DFT results

Pt2NiGa [P4/mmm], [001]–[100] shear strain: +4.5%
functional: DFT-HSE06
shear stress: 4.175 GPa

InSbF6 [C2/m], [100]–[010] shear strain: +2.25%
functional: SevenNet-l3i5+D3(BJ) (machine-learned potential)
shear stress: 0.066 GPa